Simulation summary

Compound; System; Method; Remark; Result
Ga-Zn-O in the amorphous phase (Ga:Zn at. ratio 2:1); "Zn atom (neighbours O at 1.93, 1.93, 1.95 and 2.15 Å; nearest metal Zn at 3.02 Å), undefected host, quenched structure no. 2"; HSE06 ΔSCF on r2SCAN geometries; "not checked against measurements; a learned potential made the glass"; Zn 2p core-level shift (CLS) from the mean Zn binding energy in the pristine film -0.12 eV
O-covered Mo(110) (0.50 ML, threefold sites, 2×1); "surface Mo atom (bonded to O and 10 Mo, and to O and C of the adsorbate; 1.2 Å below the adsorbate-free surface's top heavy atom; one of 2 alike) beside intact adsorbed CoCp(CO)2, surface coverage 0.89 nm⁻²"; RPBE ΔSCF on r2SCAN+rVV10 geometries; its lab check passed, but had no case like this; "BE(Mo 3d5/2) relative to the Fermi edge with single-line experimental calibration 228.14 eV; Mo 3d5/2 binding energy shift relative to the substrate peak 0.25 eV"
HfO2(-111) (monoclinic, hydroxylated, 2.3 terminal OH nm⁻² + 2.3 bridging OH nm⁻²); "O atom (in C2H3O2; bonded to C, and to Hf of the surface; one of 2 alike) of reacted acetic acid (split into C2H3O2 (on Hf) and H (on O)), surface coverage 0.76 nm⁻²"; r2SCAN ΔSCF on r2SCAN+rVV10 geometries; "its lab check passed, but had no case like this; other products may be lower"; "O 1s core-electron binding energy (CEBE) from the adsorbate-free substrate's vacuum level on a scale anchored to one measured line 537.22 eV; O 1s binding energy shift relative to the substrate peak 2.02 eV; initial-state component of the O 1s binding energy shift with respect to the substrate line 0.92 eV; final-state contribution to the O 1s core-level shift relative to the substrate peak 1.10 eV"
hydrogenated amorphous silicon carbonitride (a-SiCN:H, 39 at.% H, Si36N22C28H54 cell); reaction Si-CH3 + NH3 → Si-NH2 + CH4 of one molecule with one Si-CH3 bond, scission of one 1.86 Å bond chosen for its low-lying transition state, with 2 N and 2 C around the attacked silicon and 3 H and 1 Si around the leaving carbon, whose other bonds lie 110°, 111° and 112° from it; rev-vdW-DF2 on r2SCAN+rVV10 geometries; "not checked against measurements; the glass is a bond-switching model"; E(pre-reaction complex) − E(empty glass) − E(free molecule) -0.34 eV